Simulation summary

r2SCAN+D3 predicts that glassy Si₁₆Sb₁₅Te₃₄.₅Se₃₄.₅ (at.%) (remark: a learned potential made the glass) has a formation energy of -0.157 eV/atom. r2SCAN+D3 gives glassy Ge₂₅Si₈Se₆₇ (at.%) (remark: a learned potential made the glass) a formation energy of -0.238 eV/atom. r2SCAN+D3 gives glassy Si₁₁.₅As₄₇Se₄₁.₅ (at.%) (remark: a learned potential made the glass) a formation energy of -0.0757 eV/atom. r2SCAN meta-GGA gives amorphous Si52Sc23Al15La10 oxynitride with 21% N (remark: a learned potential made the glass) a formation energy of -2.78 eV/atom. r2SCAN meta-GGA gives amorphous Si65Sc29Y6 oxynitride with 6% N (remark: a learned potential made the glass) a formation energy of -3.028 eV/atom. r2SCAN+D3 gives glassy Ge₁₉As₂₇Te₄₄.₃Se₉.₇ (at.%) (remark: a learned potential made the glass) a formation energy of 0.0452 eV/atom. r2SCAN+D3 gives amorphous As20Si7Se58.4S14.6 (remark: a learned potential made the glass) a formation energy of -0.0971 eV/atom. r2SCAN meta-GGA gives amorphous La48Si47Ti5 oxynitride with 23% N (remark: a learned potential made the glass) a formation energy of -2.891 eV/atom.